Simulation summary

When Ti3LiAl2 (space group Cmmm) is calculated with HSE, the theoretical bandgap energy is 0.00 eV.
We ran r2SCAN+rVV10 on ordered Hf0.5Zr0.5S2 (space group C2/m) (uniaxial strain ε = -3% along [010]) and found that its theoretical bandgap energy is 0.92 eV.
We ran GW (G₀W₀@PBE) on Cs2ZnGeTe4 (space group I-42m) and found that its theoretical bandgap energy is 1.82 eV.
We ran HSE on K2TeSOF4 (space group Cm) (on the lattice of Rb2TeSOF4) and found that its theoretical bandgap energy is 3.38 eV.
We ran r2SCAN+rVV10 on La2NiZn (space group Fm-3m) and found that its theoretical bandgap energy is 0.00 eV.
When Nb2O5 (space group C2/m) is calculated with MS-B86bl (remark: doubtful: it relaxed to a cell whose proportions differ from the given one's by over 8%), the theoretical bandgap energy is 2.91 eV. Experimentally, Nb2O5 (phase not stated) has a band gap of 3.4 eV (approximate).
We ran DD-PBE0+SOC on RbBiO2 (space group C2/c) and found that its theoretical bandgap energy is 3.82 eV.
When V3Cu (space group Cmmm) (same cell size and shape as V3Pd) is calculated with r²SCAN, the theoretical bandgap energy is 0.00 eV.
We ran WC on hexagonal MoSi2 (remark: doubtful: the gap is so narrow that the bands may be crossed or inverted) and found that its theoretical bandgap energy is 0.04 eV.
When SrPb5Se6 (space group C2/m) (under 1.5 GPa) is calculated with M08-SO, the theoretical bandgap energy is 3.12 eV.
When MgYIr2Ga2 (space group P-3m1) (-1% biaxial strain in the (0001) plane) is calculated with HSE, the theoretical bandgap energy is 0.00 eV.
When LiSr2NSe (space group P4/mmm) (same cell size and shape as LiSr2NTe) is calculated with HSE, the theoretical bandgap energy is 1.12 eV.
When LaCuSe2 (space group Pmma) (same cell size and shape as LaCuS2) is calculated with r²SCAN, the theoretical bandgap energy is 0.15 eV.
We ran HSE on Al2Ga2NAs3 (space group Pmm2) and found that its theoretical bandgap energy is 0.77 eV.
We ran r2SCAN+D4 on CsBrF2 (space group Pnnm) (under 8 GPa) and found that its theoretical bandgap energy is 3.67 eV.
When LaPtI (space group P-3m1) (+1.5% (0001) biaxial strain) is calculated with HSE06+D3, the theoretical bandgap energy is 1.28 eV.